formula  space group  functional  energy relative to the composition-weighted average of MgGe2O5 and MgHf2O5 in their Cmcm forms [meV per atom]
MgHfGeO5  Cmc2_1, #36  TM  34.60